Simulation summary

pristine Ru(0001) against a methylated amorphous SiO2 model of SiOCH bearing 2.8 Si-CH3 and 1.4 OH groups per nm², initial uptake of bis(ethylcyclopentadienyl)ruthenium after the inhibitor trimethoxy(propyl)silane (100 Pa; a full layer wherever it stays), precursor at 10 Pa
functional: transition-state theory on optB88-vdW//r2SCAN+rVV10 (no better than guessing on published processes)
remark: r2SCAN+rVV10 missed its lab check on sticking probabilities; first steps on ideal surfaces, not a film's selectivity; one patch of a glass that a learned potential made; the limits are for a further step that takes 1 s or no time; the slab may have a lower form; this approach missed its lab check on selectivity; uptake on Ru(0001) is rough; uptake on SiOCH may be too high
lower limit of log10 of the uptake rate on Ru(0001) over that on SiOCH (150 °C): -2.9
upper limit of log10 of the uptake rate on Ru(0001) over that on SiOCH (150 °C): 0.8